formula	space group	system	theory	isotropic surface stress f (tensile positive) [N/m]
cubic Ni2ZrSn(1 0 0) slab	Fm-3m, #225	terminated by a half-occupied layer of Ni over ZrSn	r2SCAN	1.1
BaZnSi	P63/mmc	(10-11) surface, ending in half a plane of Ba over Zn	r2SCAN	0.3
Ba2La3Si7	P-62m	(10-10) surface, ending in Si over Ba	r2SCAN	0.3
tetragonal Cu2As(1 0 1) slab	P4/nmm, #129	terminated by Cu over Cu and As	r2SCAN	-1.5
B2 YIn(1 1 0) slab	-	terminated by YIn over YIn	r2SCAN	1.5
tetragonal Tl2CdSnTe4(1 1 0) slab	I-42m, #121	terminated by a half-occupied layer of Tl over Te	r2SCAN+rVV10	0.1
hexagonal BaIrAl9(11-20) slab	P63/mmc, #194	terminated by Al over 2 Al	r2SCAN	0.1
tetragonal MgZrNi2Bi2(1 1 0) slab	I-42d, #122	terminated by MgZrNi2Bi2 over MgZrNi2Bi2	r2SCAN	1.4
monoclinic VMo2S4(2 0 -1) slab	C2/m, #12	terminated by S over S and Mo	r2SCAN	1.0
Tl5Te2Cl	I4/mcm	(110) surface, ending in half a plane of Tl4Te2 over 2 Tl	r2SCAN+rVV10	0.1
orthorhombic AgNO2(1 0 0) slab	Imm2, #44	terminated by AgNO2 over AgNO2	r2SCAN+rVV10	0.5
Hf2N	Pnnm	(100) surface, ending in half a plane of N over Hf	r2SCAN	1.1
orthorhombic CaMg2Ag(0 0 1) slab	Cmcm, #63	terminated by Mg over CaAg	r2SCAN	0.3
orthorhombic Bi2TiO5(0 0 1) slab	Pnma, #62	terminated by Bi over O and O	r2SCAN	0.2
orthorhombic CaPdAl(1 0 0) slab	Pbcm, #57	terminated by Ca over Pd	r2SCAN	1.3
hexagonal La2O3	P-3m1	(0001) surface, ending in O over La	r2SCAN	3.0
orthorhombic YbPdGa(1 0 1) slab	Pnma, #62	terminated by YbPd over Yb	r2SCAN	0.6
monoclinic MnFeSi2(1 0 0) slab	P21, #4	terminated by FeSi over Si	r2SCAN	1.0
tetragonal HfZrMnRh(1 0 0) slab	P4mm, #99	terminated by a half-occupied layer of HfZr over MnRh	r2SCAN	1.5
cubic Rb2SbBr6(1 1 0) slab	Fm-3m, #225	terminated by a half-occupied layer of Br over Rb2SbBr2	r2SCAN+rVV10	0.0
orthorhombic Mg6Ir(1 1 1) slab	Cmcm, #63	terminated by Mg over Mg, Mg, Mg and Ir	r2SCAN	0.5
suredaite (PbSnS3)	-	(0 0 1) surface, terminated by S over Pb	r2SCAN+rVV10	0.0
monoclinic ZrNF(1 1 -1) slab	P21/c, #14	terminated by F over N	r2SCAN	2.5
monoclinic Mo2Cr3C2(0 1 0) slab	C2/m, #12	terminated by Mo2Cr3C2 over Mo2Cr3C2	r2SCAN	2.8
orthorhombic Y2Se3(0 0 1) slab	Fddd, #70	terminated by YSe2 over Y2Se2	r2SCAN+rVV10	0.0
La2CuScTe5	Cmc21	(010) surface, ending in Te over ScTe	r2SCAN+rVV10	1.8
orthorhombic Sn2IF3(0 1 0) slab	Cmcm, #63	terminated by a half-occupied layer of I over 2 Sn	r2SCAN	0.1
monoclinic Ca3NiAg(1 0 0) slab	P21/m, #11	terminated by Ag over Ca	r2SCAN	0.5
orthorhombic TcP3(2 0 1) slab	Pnma, #62	terminated by P over P, P and P	r2SCAN	1.4
orthorhombic EuCuIn4(0 0 1) slab	Cmcm, #63	terminated by a half-occupied layer of EuCuIn over In	r2SCAN	0.6
Sc5SiS4	I4/m	(001) surface, ending in Sc5SiS4 over Sc5SiS4	r2SCAN	1.7
Sr2ScO3F	P4/nmm	(001) surface, ending in F over Sr	r2SCAN	1.1